First-principles data

interstitially incorporated O close to where an amorphous Al2O3 film meets bixbyite-phase In2O3(001), 0.4 Å into the amorphous Al2O3 from interface 2, bonded to 2 Al + 1 In at charge +2, bonded to 4 Al at charge -2 by HISS (remark: one site in one model; the glass itself may hold the carrier; the defect moves or rebonds away from this site; its depth differs with its charge; a lower state of another sort isn't counted; the same calculation in HSE06 missed its lab check) → +2/+1 ionization level above the VBM of bixbyite In2O3 0.87 eV
free monolayer of h-BN, one impact of a neutral 35 eV Ar atom, incident along the normal, aimed at a point 0.1 Å from the middle of the widest gap between the top atoms, on a line that passes 1.35 Å from N at the top and 1.38 Å from B at the top, slab at 0 K, depths below the host's highest atom, negative above it by r2SCAN molecular dynamics (remark: one trajectory, not a mean) → instantaneous penetration depth of the projectile at 1 fs -3.22 Å, instantaneous penetration depth of the projectile at 6 fs -2.57 Å, instantaneous penetration depth of the projectile at 11.1 fs -1.92 Å, instantaneous penetration depth of the projectile at 16.6 fs -1.28 Å, instantaneous penetration depth of the projectile at 19.2 fs -1.03 Å, instantaneous penetration depth of the projectile at 26.3 fs -0.58 Å
WSi2 in I4/mmm, C trapped at a vacancy of Si by r2SCAN+rVV10 on rescaled r2SCAN geometries (remark: not checked against measurements) → log₁₀(N_vac/N_host) for a trapped C fraction of 0.5 at T = 100 °C -41.6, log₁₀(N_vac/N_host) for a trapped C fraction of 0.5 at T = 400 °C -23.1, log₁₀(N_vac/N_host) for a trapped C fraction of 0.5 at T = 800 °C -14.5
the reaction Mo((CH3)3CN)2Cl2* → Mo((CH3)3CN)2Cl* + Cl* on Mo(110) precovered with 11.4 H per nm², 1.75 nm² cell by RPBE//rev-vdW-DF2 (remark: the barrier may be too high, as the path starts above the reactants' lowest state; the clean surface's value is doubtful) → transition-state destabilization relative to the clean surface, both energies referenced to the gas (positive = less stable) 1.49 eV